First-principles data

With r2SCAN meta-GGA, we obtain for the LuSnF$_{7}$ (10$\bar{1}$) surface (space group P2$_{1}$/c) a surface energy of 0.81 J/m². Calculations on the Zr$_{2}$O$_{3}$ (111) surface (space group P$\bar{4}$m2) with DFT (PBEsol) yield a surface energy of 1.82 J/m². Calculations on the (11-23) surface of Pb2HfSnO6 (space group R3) with r2SCAN meta-GGA (remark: perhaps lowered by a distortion) yield a surface energy of 1.25 J/m². With r2SCAN meta-GGA, we obtain for the pyrochlore Lu$_{2}$Sn$_{2}$O$_{7}$ (111) surface a surface energy of 1.30 J/m². Calculations on the Cd$_{3}$Hf$_{5}$O$_{13}$ (11$\bar{2}$0) surface (space group R$\bar{3}$) with r2SCAN meta-GGA yield a surface energy of 1.11 J/m². Calculations on the HfCoSi (112) surface (space group Pnma) with r2SCAN meta-GGA yield a surface energy of 2.33 J/m². With r2SCAN meta-GGA, we obtain for the NaLiTlMgSbSe$_{4}$ (0001) surface (space group R3m) (remark: may be polar) a surface energy of 0.54 J/m². With r2SCAN meta-GGA, we obtain for the ThCu$_{2}$Ge$_{2}$ (103) surface (space group I4/mmm) a surface energy of 0.91 J/m². With r2SCAN meta-GGA, we obtain for the Cu$_{3}$POSe$_{3}$ (001) surface (space group Cm) (remark: may be polar) a surface energy of 0.58 J/m². With r2SCAN meta-GGA, we obtain for the (001) surface of CaPt2Al2 (space group I4/mmm) a surface energy of 1.19 J/m². Calculations on the CdInF$_{3}$ (001) surface (space group Pnma) with r²SCAN+rVV10 yield a surface energy of 0.52 J/m². Calculations on the Nd$_{2}$Ni$_{2}$In (301) surface (space group P4/mbm) (without spin polarization) with r2SCAN meta-GGA yield a surface energy of 1.14 J/m². Calculations on the HgZnBeTe$_{3}$ (510) surface (space group C222$_{1}$) with r²SCAN+rVV10 yield a surface energy of 0.47 J/m². With r²SCAN+rVV10, we obtain for the (10-13) surface of BaLa2GeSe2 (space group P-3m1) a surface energy of 0.77 J/m². With r²SCAN+rVV10, we obtain for the (111) surface of Cs2Cd2Te2S (space group C2/m) a surface energy of 0.30 J/m². Calculations on the Ba$_{4}$HfTi$_{3}$O$_{12}$ (112) surface (space group I4mm) with r2SCAN meta-GGA yield a surface energy of 1.12 J/m². Calculations on the NaCa$_{2}$Mg$_{8}$Rh$_{4}$ (101) surface (space group I4/mmm) with r2SCAN meta-GGA yield a surface energy of 0.85 J/m². With r2SCAN meta-GGA, we obtain for the Fe$_{3}$NiAl$_{4}$ (301) surface (space group P4/mmm) a surface energy of 2.09 J/m². Calculations on the (001) surface of Pt2AgAu3 (space group Cmcm) with r²SCAN+rVV10 yield a surface energy of 1.44 J/m². Calculations on the BaZnS$_{2}$ (101) surface (space group Pnma) with r2SCAN meta-GGA yield a surface energy of 0.48 J/m². Calculations on the TlBa$_{2}$TaO$_{6}$ (210) surface (space group Fm$\bar{3}$m) with r2SCAN meta-GGA yield a surface energy of 1.13 J/m². Calculations on the SrCuAl$_{3}$ (001) surface (space group I4mm) with r2SCAN meta-GGA yield a surface energy of 1.16 J/m². With r2SCAN meta-GGA, we obtain for the (20-23) surface of alpha-MnAs (space group P63/mmc) a surface energy of 0.87 J/m². With r2SCAN meta-GGA, we obtain for the (010) surface of MnFe6Al (space group Cmmm) a surface energy of 2.48 J/m².